Calculated properties

Sn6SeTe5 (P2/m) was studied in r2SCAN meta-GGA, where its crystal density equals 6.288 g/cm3, its average nearest-neighbor distance equals 3.125 Å, its cell parameter a equals 7.727 Å, its b equals 4.467 Å, its lattice parameter c equals 10.93 Å and its conventional-cell β equals 90.01 °.
Al2AsSb (R3m) was studied in DFT (PBE), where its crystal density equals 3.878 g/cm3, its average nearest-neighbor distance equals 2.542 Å, its cell parameter a equals 4.231 Å, its lattice parameter c equals 20.77 Å and its ⟨dNN⟩ (Al site, 4-fold coordination) equals 2.594 Å.
Within rev-vdW-DF2, PtSeTe (P-6m2, #187) is found to have a crystal density of 9.590 g/cm3, an average nearest-neighbor distance of 2.662 Å, a cell parameter a of 3.726 Å, a lattice parameter c of 11.57 Å and a ⟨dNN⟩ (Pt site, 6-fold coordination) of 2.662 Å.
Within r2SCAN meta-GGA, Ge2Bi2STe4 (Cm, #8) is found to have a crystal density of 6.187 g/cm3, an average nearest-neighbor distance of 2.728 Å, a cell parameter a of 13.96 Å, a b of 6.084 Å, a lattice parameter c of 9.725 Å and a conventional-cell β of 134.1 °.
zirconium bromide (ZrBr4) (P2/c, #13) was studied in r2SCAN+D3(BJ), where its crystal density equals 4.190 g/cm3, its average nearest-neighbor distance equals 2.550 Å, its cell parameter a equals 6.706 Å, its b equals 7.810 Å, its lattice parameter c equals 6.567 Å and its conventional-cell β equals 108.8 °. In experiments on ZrBr4 (cubic, Pa-3), the density is 3.98 g/cm³ (298 K).
Within DFT (PBE), intermetallic TaAg (Cmmm, #65) is found to have a crystal density of 13.43 g/cm3, an average nearest-neighbor distance of 2.760 Å, a cell parameter a of 3.195 Å, a b of 4.501 Å, a lattice parameter c of 4.967 Å and a ⟨dNN⟩ (Ta site, 14-fold coordination) of 3.046 Å.
Within r2SCAN meta-GGA, As2Os2O7 (Fd-3m, #227) is found to have a crystal density of 8.647 g/cm3, an average nearest-neighbor distance of 2.015 Å, a cell parameter a of 9.956 Å and a ⟨dNN⟩ (As site, 2-fold coordination) of 2.155 Å.
Within DFT (PBE), intermetallic CdAl (R-3m, #166) is found to have a crystal density of 5.811 g/cm3, an average nearest-neighbor distance of 2.995 Å, a cell parameter a of 2.995 Å, a lattice parameter c of 15.38 Å and a ⟨dNN⟩ (Cd site, 12-fold coordination) of 3.044 Å.